Calculated properties

- single Mo adatom on 1 ML pseudomorphic Pd/Cu(100): transition-state theory on r2SCAN+rVV10 (remark: not checked against measurements; the adatom is metastable, as it's lower once it enters or rearranges the surface; the adatom is partly embedded, or the surface buckles under it; probably depends on the cell's size; functionals disagree on its spin; the added element's arrangement is assumed; the prefactor is assumed, and may be tenfold off) rate per path of the adatom exchange mechanism with a surface-layer atom at 25 °C 15000 s⁻¹, rate per path of the adatom exchange mechanism with a surface-layer atom at 100 °C 720000 s⁻¹, rate per path of the adatom exchange mechanism with a surface-layer atom at 250 °C 6.2e+07 s⁻¹, rate per path of the adatom exchange mechanism with a surface-layer atom at 400 °C 7.3e+08 s⁻¹